Simulation summary

## InAl3P2SbAs in Cm
MN12-SX results
theoretical direct gap E_g,dir: 1.375 eV

## Ca2IrO4 in I4/mmm
RPA@r2SCAN results
heat of formation: -2.06 eV per atom

## Cs4Rb4ZnHgBi4 in C2/m, external pressure of 0.5 GPa
WC results
theoretical bandgap energy: 0.46 eV

## La3Y2LuO9 in P3m1, -0.75% biaxial strain in the (10-10) plane
r2SCAN+rVV10 results
theoretical direct gap E_g,dir: 3.914 eV

## Zr3SiO8 in I-42m
r²SCAN results
V/N: 10.7 Å³ per atom

## C4H4GaI3N2 in P-1, +1.6% biaxial strain in the (001) plane
HSE06+D3(BJ) results
remark: doubtful
direction-averaged hole mass m_h (harmonic mean): 1.954 m_e

## MoCrPt6 in P4/mmm
PBEsol results
V/N: 14.8 Å³ per atom

## Cr3PtAu4 in P2/m, +1.2% axial strain in the [100] direction
r²SCAN results
V/N: 16.3 Å³ per atom

## ZnBi2 in P-3m1, strained +3.6% in shear between [1-100] and [0001]
PBEsol results
remark: doubtful
strain energy per atom: 1.954 meV/atom

## MoReS4 in P-3m1, external pressure of 0.5 GPa
r2SCAN+D3(BJ) results
change in cell volume: -1.052 %

## SiGe5O12 in Cm, external pressure of 1.5 GPa
r²SCAN results
V/N: 13.7 Å³ per atom

## MoRu in Pm-3m
mBEEF results
near-Fermi-level density of states (DOS, window half-width ≈ 0.2 eV): 1.301 states/eV per atom
average v_F: 4.727 10⁵ m/s
degree of spin polarisation around E_F: 23.69 %
highest spin magnetic moment among all atomic sites: 0.572 μ_B

## CdIn4Sb4S in R3m
PET-OMat-S (machine-learned potential) results
bulk modulus B: 39 GPa

## CoNiAgCu in Pmm2, +0.5% axial strain in the [001] direction
PBEsol results
longest center-to-vertex distance in the Cu coordination polyhedron: 2.590 Å
mean transverse strain ε_trans: -0.173 %

## Ni3Al3Si in R-3m
HSE06 results
theoretical bandgap energy: 0.00 eV

## Y2Ni3 in Cmce
SevenNet-0 (machine-learned potential) results
bulk modulus B: 100 GPa

## V3CrC4 in P4/mmm
MACE-MPA-0 (machine-learned potential) results
G_H: 188.2 GPa
Young's modulus (Voigt–Reuss–Hill average): 475.1 GPa
stiffness matrix element C11: 558.1 GPa
stiffness matrix element C12: 257.4 GPa
stiffness matrix element C13: 168.5 GPa
stiffness matrix element C33: 692.6 GPa

## Zr2V2B3 in C2/m, keeping the Zr2V2C3 lattice
LDA results
theoretical bandgap energy: 0.00 eV

## Hf3Ga2 in P4/mbm, +3% (001) biaxial strain
r²SCAN results
V/N: 19.3 Å³ per atom

## Fe2TeSeS2 in Pm
PBEsol results
V/N: 15.9 Å³ per atom

## Co3Pd5 in P4/mmm, -3% (001) biaxial strain
MEAM (force field) results
V/N: 13.0 Å³ per atom

## Cs3Cl2Br in P-6m2, +0.8% axial strain in the [0001] direction
HSE06@PBE results
theoretical bandgap energy: 5.67 eV

## TaW4MoAs6 in P3m1
PBEsol results
V/N: 17.1 Å³ per atom

## PtS2 in P-3m1, keeping the NiS2 lattice
r2SCAN+D3(BJ) results
mean NN distance: 2.332 Å
average nearest-neighbor distance at the 6-coordinate Pt site: 2.332 Å

## MgInB4 in P6/mmm
PET-MAD-S 1.6 (machine-learned potential) results
remark: doubtful: it relaxed to a cell whose proportions differ from the given one's by over 8%
V/N: 10.6 Å³ per atom

## VSn2 in Fddd
r²SCAN results
near-Fermi-level density of states (DOS, window half-width ≈ 0.4 eV): 0.644 states/eV per atom
G_H: 55.89 GPa
Young's modulus (Voigt–Reuss–Hill average): 142.1 GPa
isotropic Poisson ratio (VRH): 0.271
polycrystalline longitudinal elastic wave velocity v_l: 4.735 km s⁻¹
v_t (polycrystal): 2.655 km s⁻¹

## Mg3Pd4In2 in P-3m1
MACE-MPA-0 (machine-learned potential) results
bulk modulus B: 87 GPa

## Au2Si in Fm-3m
PET-OMat-S (machine-learned potential) results
bulk modulus B: 103 GPa

## FeMn3Ni3 in R3m
PET-OMat-S (machine-learned potential) results
remark: without LO-TO splitting
ω_max(Γ): 292 1/cm

## Cd5ZnSe3Te3 in P3m1
HSE06 results
remark: doubtful: it includes the strain energy of another functional's geometry
heat of formation: -0.66 eV per atom

## Sc4RuPd2Zn in R-3m
mBEEF results
near-Fermi-level density of states (DOS, window half-width ≈ 0.2 eV): 0.536 states/eV per atom

## Ga4Al3In3P4Sb6 in Cm, external pressure of 1.5 GPa
PET-OMat-S (machine-learned potential) results
V/N: 27.1 Å³ per atom